Computed values

r2SCAN+rVV10 gives triclinic Na3Fe(NH3)(CN)5·7H2O (P-1) an average Na Bader charge of 0.90 e, an average Fe Bader charge of 1.08 e, an average C Bader charge of 0.82 e, an average O Bader charge of -1.25 e, an average N Bader charge of -1.48 e and an average H Bader charge of 0.58 e.
r2SCAN meta-GGA gives tetragonal CoPd6Zn (P4/mmm) a 3d-projected local density of states at the Fermi level per eV per cobalt atom of 1.00, a 4d-projected local density of states at the Fermi level per eV per palladium atom of 0.95 and a 3d-projected local density of states at the Fermi level per eV per zinc atom of 0.011.
r2SCAN meta-GGA gives monoclinic Na3CrNp2S6 (C2/m) an electric field gradient Vzz at Cr of 0.42 ×10²¹ V/m², an EFG asymmetry parameter η at the Cr site of 0.69, a magnitude of the Cr quadrupole coupling constant of 1.52 MHz and a frequency of the uppermost Cr NQR line of 0.818 MHz.
r2SCAN meta-GGA gives monoclinic BaCa4Rh (C2/c) a ħω_p of 2.02 eV, an rms electron group velocity at EF of 3.05 ×10⁵ m/s, a ρ0λ product of 39.5 ×10⁻¹⁶ Ω m², a minimum plasma frequency of 1.77 eV, a largest principal plasma frequency of 2.40 eV and a resistivity scaling figure of merit ρλ for the best axis of 28.8 ×10⁻¹⁶ Ω m².
r2SCAN meta-GGA predicts that cubic MnRhCuGa (F-43m) has a maximum local spin magnetic moment μ_spin within a sphere of 3.83 μB.
r2SCAN meta-GGA gives trigonal CaGaSn (P3m1) a gallium 4s occupation number per atom of 1.3, a barycentre of the filled part of the Ga 4s band referenced to the Fermi energy of -6.71 eV, a gallium 4p occupation number per atom of 2.5, a barycentre of the filled part of the Ga 4p band referenced to the Fermi energy of -2.95 eV, a tin 5s occupation number per atom of 1.4 and a barycentre of the filled part of the Sn 5s band referenced to the Fermi energy of -7.85 eV.
r2SCAN meta-GGA gives Sr4PtN (C2/c) a platinum 5d occupation number per atom of 9.6, a barycentre of the filled part of the Pt 5d band referenced to the Fermi energy of -2.75 eV, a nitrogen 2p occupation number per atom of 4.8 and a barycentre of the filled part of the N 2p band referenced to the Fermi energy of -2.00 eV.
r2SCAN meta-GGA predicts that Mg6CrVO8 (P4/mmm) has a Curie temperature of 433 K, a mean-field critical temperature of 963 K, a Curie-Weiss temperature θCW of -82 K and a magnon energy bandwidth of 262 meV.
r2SCAN meta-GGA gives cubic ZnPuF6 (Fm-3m) a closest Zn–F contact distance of 2.01 Å and a closest Pu–F contact distance of 2.15 Å.
r2SCAN meta-GGA gives tetragonal HfV4Mn5 (P4/mmm) a magnetic moment on the hafnium atom of -0.56 μB.
HSE06 hybrid DFT gives trigonal KLiSeCl6 (P312) a theoretical band gap Eg of 3.83 eV.
r2SCAN meta-GGA predicts that orthorhombic AuSb2As (Pmm2) has a 5d-projected local density of states at the Fermi level per eV per gold atom of 0.11, a 5s-projected local density of states at the Fermi level per eV per antimony atom of 0.036, a 5p-projected local density of states at the Fermi level per eV per antimony atom of 0.39, a 4s-projected local density of states at the Fermi level per eV per arsenic atom of 0.022 and a 4p-projected local density of states at the Fermi level per eV per arsenic atom of 0.14.
r2SCAN meta-GGA predicts that orthorhombic Sc3RuPd2Ge3 (Amm2) has a magnitude of the Pd quadrupole coupling constant of 59.7 MHz and a frequency of the uppermost Pd NQR line of 16.2 MHz.
r2SCAN meta-GGA predicts that orthorhombic Hf2PdPt5 (Pbam) has a ⟨V_Bader⟩(Hf) of 11.5 Å³, a ⟨V_Bader⟩(Pd) of 15.5 Å³ and a ⟨V_Bader⟩(Pt) of 17.9 Å³.
r2SCAN meta-GGA gives tetragonal Hf2ZnIn (P4/mmm) a ⟨V_Bader⟩(Hf) of 17.7 Å³, a ⟨V_Bader⟩(Zn) of 19.0 Å³ and a ⟨V_Bader⟩(In) of 23.9 Å³.
r2SCAN+rVV10 predicts that orthorhombic tetraphosphorus trisulfide (Pnma) has a CBM effective mass of 1.30 mₑ.
r2SCAN+U predicts that rhombohedral Li2CdMnF6 (R3) has a width of the fully spin-polarized energy window below the VBM of 2.35 eV and an opposite-spin conduction band edge above the CBM of 0.28 eV.
r2SCAN meta-GGA predicts that tetragonal LaHf2Co2 (I4/mmm) has a K0 of 110 GPa.
r2SCAN meta-GGA gives hexagonal BaZn2In9 (P6/mmm) an indium 5p occupation number per atom of 2.1 and a barycentre of the filled part of the In 5p band referenced to the Fermi energy of -3.35 eV.
r2SCAN+rVV10 shifted to the HSE06 gap gives YVS4 (P-1) a principal refractive index at 589 nm (axis inclined 24° to c) of 2.72, a refractive index at 589 nm in a direction 27° from the b axis of 2.90 and an index of refraction at 589 nm along a principal axis tilted 9° from a of 3.12.
r2SCAN meta-GGA predicts that monoclinic CaNbF6 (C2/m) has a CBM effective mass of 6.10 mₑ.
r2SCAN shifted to the HSE06 gap gives LiBeAs (P4/nmm) a refractive index extrapolated to infinite wavelength of 2.90, an electronic dielectric constant of 8.43, an index of refraction at 589 nm of 3.16, an optical birefringence (λ → ∞) of 0.130, a double refraction for 589 nm light of 0.163 and an E_onset (direct absorption, α = 1/μm) of 2.78 eV.
HSE06 hybrid DFT predicts that pyrochlore Nd2Pt2O7 (remark: 4f levels left out) has a theoretical band gap Eg of 2.67 eV.
r2SCAN meta-GGA gives Sr3CaTi4O12 (C2) an average Sr Bader charge of 1.62 e, an average Ca Bader charge of 1.63 e, an average Ti Bader charge of 2.33 e and an average O Bader charge of -1.32 e.
r2SCAN meta-GGA gives monoclinic Pt3Ga2Ge (P2_1/m) a 5d-projected local density of states at the Fermi level per eV per platinum atom of 0.19, a 4s-projected local density of states at the Fermi level per eV per gallium atom of 0.055, a 4p-projected local density of states at the Fermi level per eV per gallium atom of 0.20, a 4s-projected local density of states at the Fermi level per eV per germanium atom of 0.067 and a 4p-projected local density of states at the Fermi level per eV per germanium atom of 0.24.
r2SCAN+U predicts that Mn9Fe4O24 (Cm) has an electron effective mass along [001] of 1.9 mₑ, an electron mass parallel to the b-axis of 2.1 mₑ and an effective mass of electrons normal to the (100) plane of 43 mₑ.
r2SCAN meta-GGA gives tetragonal Sr2Rh4ZnSb3 (P-4m2) an elastic constant C11 of 140 GPa, an elastic constant C12 of 69.9 GPa, an elastic constant C13 of 98.3 GPa, an elastic constant C33 of 144 GPa, an elastic constant C44 of 41.3 GPa and an elastic constant C66 of 18.0 GPa.
r2SCAN+rVV10 predicts that monoclinic Au5Bi6 (C2/m) has a width of the hyperbolic frequency range of 0.00 eV and an absorptive part ε2 of the interband dielectric function averaged from 800 to 2500 nm of 74.
r2SCAN+rVV10 gives C16H12Br2CuN8 (P-1) a magnetization of 0.027 T.
r2SCAN meta-GGA predicts that tetragonal MgPd4Zn2Sn (P4/mmm) has an unscreened intraband plasma energy of 6.95 eV, an unscreened plasma energy (minimum over polarisation directions) of 6.25 eV, an energy of the lowest plasmon mode of 12.20 eV, a localized surface plasmon resonance quality factor −ε1/ε2 at 633 nm of 1.6, a solar absorptance at zero transmittance of 27 % and a T_vis of a 10 nm film of 54 %.
r2SCAN+rVV10 shifted to the HSE06 gap gives TbOAt (P4/nmm) a refractive index extrapolated to infinite wavelength of 2.27, an electronic dielectric constant of 5.14, an index of refraction at 589 nm of 2.36, an optical birefringence (λ → ∞) of 0.150, a double refraction for 589 nm light of 0.180 and an Abbe coefficient of 19.
r2SCAN meta-GGA predicts that PtAg6Au12 (R-3) has a ħω_p of 6.73 eV, an rms electron group velocity at EF of 10.5 ×10⁵ m/s, a ρ0λ product of 11.8 ×10⁻¹⁶ Ω m², a minimum plasma frequency of 6.61 eV, a largest principal plasma frequency of 6.79 eV and a resistivity scaling figure of merit ρλ for the best axis of 11.6 ×10⁻¹⁶ Ω m².